First-principles data

We ran DFT-r2SCAN on η2-CuAl (511̄) and found that its work function Φ is 4.67 eV.
We ran r2SCAN+rVV10 on a (120) slab of Ba-In-Bi compound Ba₅In₂Bi₆ (space group No. 55) and found that its work function Φ is 3.25 eV.
We ran DFT-r2SCAN on GeMoO₂ (001) (space group No. 2) and found that its work function Φ is 4.23 eV.
When a (210) slab of ZrNbGe (zirconium niobium germanide) (space group No. 62) is calculated with DFT-r2SCAN, the work function Φ is 4.21 eV.
We ran DFT-r2SCAN on A15 Mo₃Ir (211) and found that its work function Φ is 4.53 eV.
We ran DFT-r2SCAN on a (102) slab of Sc-Ni-Ga compound ScNiGa₅ (space group No. 123) (spin polarisation off) and found that its work function Φ is 4.28 eV.
When the (10-11) surface of AlB2-type YB2 (space group P6/mmm) is calculated with DFT-r2SCAN, the work function Φ is 3.20 eV.
We ran DFT-r2SCAN on a (114) slab of Mn-Pd-Cu compound MnPd₃Cu₄ (space group No. 71) and found that its work function Φ is 4.72 eV.
We ran DFT-r2SCAN on a (211) slab of Hf₂NbGe₂ (hafnium niobium germanide) (space group No. 127) and found that its work function Φ is 4.08 eV.
When a (112) slab of W₅Ge₃ (tungsten germanide) (space group No. 140) is calculated with DFT-r2SCAN, the work function Φ is 4.28 eV.
We ran DFT-r2SCAN on the (102) surface of Fe3Ni3B2 (space group P21) and found that its work function Φ is 4.68 eV.
We ran DFT-r2SCAN on CsCl-type ScPt (110) and found that its work function Φ is 3.65 eV.
When a (112) slab of YWB₄ (yttrium tungsten boride) (space group No. 71) is calculated with DFT-r2SCAN, the work function Φ is 3.45 eV.
We ran DFT-PBEsol on the (012) surface of CaNbO3 (space group Pnma) and found that its work function Φ is 3.05 eV.
When a (100) slab of CaIrGe₂ (calcium iridium germanide) (space group No. 71) is calculated with DFT-r2SCAN, the work function Φ is 3.87 eV.
We ran r2SCAN+rVV10 on Bi₃TeS₆ (101̄) (space group No. 11) and found that its work function Φ is 5.32 eV.
When ordered Cs₀.₇₅K₀.₂₅ (213̄1) (space group No. 194) is calculated with r2SCAN+rVV10, the work function Φ is 2.02 eV.
When a (112) slab of Pr-Rh-Al compound PrRhAl (space group No. 62) is calculated with DFT-r2SCAN, the work function Φ is 3.44 eV.
We ran r2SCAN+rVV10 on Sc₅GeTe₅ (101) (space group No. 12) and found that its work function Φ is 4.01 eV.
When a (010) slab of NbRhTe₅ (niobium rhodium telluride) (space group No. 63) is calculated with r2SCAN+rVV10, the work function Φ is 5.07 eV.
We ran DFT-r2SCAN on a (221) slab of Ti-Ta-Re compound TiTaRe₂ (space group No. 225) and found that its work function Φ is 4.21 eV.
We ran DFT-r2SCAN on a (100) slab of Cu₃FeSe₄ (copper iron selenide) (space group No. 215) and found that its work function Φ is 4.98 eV.
When a (101̄2) slab of Zr-Ni-Sn compound Zr₅NiSn₃ (space group No. 193) (spin polarisation off) is calculated with DFT-r2SCAN, the work function Φ is 4.00 eV.
When Heusler ScPd₂In (331) is calculated with DFT-r2SCAN, the work function Φ is 3.76 eV.